MnBr2 (space group C2/m)
functional: r2SCAN+rVV10
shortest Br–neighbor distance in the first coordination shell: 2.679 Å
longest center-to-vertex distance in the Br coordination polyhedron: 2.686 Å